Computed values

| Crystal | Symmetry | Method | Formation enthalpy [eV atom⁻¹] |
|---|---|---|---|
| BaAgSn3 | I4mm | r2SCAN+rVV10 | -0.47 |
| orthorhombic PdSnSb2 | Cmmm | DFT (PBEsol) | -0.19 |